Simulation summary

Compound	Space group	experiment	Method	Result
O1-TiLiS2	-	-	PBE	crystallographic density D_x 3.10 g/cm3; decomposition energy ΔE_d (compound minus competing phases) -22 meV atom⁻¹; cohesive energy per atom 4.70 eV per atom; electronic DOS g(E_F) 0.55 per eV per atom
cubic antiperovskite Ba3SbN	-	-	r2SCAN+rVV10	crystallographic density D_x 5.53 g/cm3; cohesive energy per atom 3.92 eV per atom; electronic DOS g(E_F) 0.028 per eV per atom
rucklidgeite (Bi2PbTe4)	-	density 7.92 g/cm³ (trigonal)	r2SCAN+rVV10	crystallographic density D_x 7.78 g/cm3; decomposition energy ΔE_d (compound minus competing phases) -2 meV atom⁻¹; cohesive energy per atom 2.94 eV per atom
Sn4HgEr4Se11	C2/m	-	PBEsol	crystallographic density D_x 7.05 g/cm3